{"compound": "Ag₅Al₄", "space_group": "P1̄", "method": "DFT-r2SCAN", "interband imaginary permittivity ε″ at 3 eV": 14, "interband imaginary permittivity ε″ at 5 eV": 2.7}
{"compound": "Bi(SO₄)F", "space_group": "C2/m", "method": "r2SCAN shifted to the HSE06 gap", "direct-transition absorption onset at α = 1 × 10⁴ cm⁻¹ [eV]": 5.70, "calculated optical absorption onset relative to Eg [eV]": 0.03, "direct-transition absorption onset at α = 10 × 10⁴ cm⁻¹ [eV]": 6.16, "direct absorption coefficient at 589 nm [per μm]": 0.00, "theoretical maximum power conversion efficiency of a 0.5 μm thick solar cell from direct absorption [%]": 0.0}
{"compound": "MgAg₂Ga", "space_group": "Fm3̄m", "method": "DFT-r2SCAN", "g(EF) [per eV per atom]": 0.20}
{"compound": "Ti₆IrAs₂", "space_group": "P6̄2m", "method": "DFT-r2SCAN", "elastic shear modulus [GPa]": 74.3, "Young's modulus of elasticity [GPa]": 190, "Poisson's ratio": 0.28, "calculated density [g/cm3]": 7.17, "modulus of hydrostatic compression [GPa]": 142, "universal elastic anisotropy (AU)": 0.31}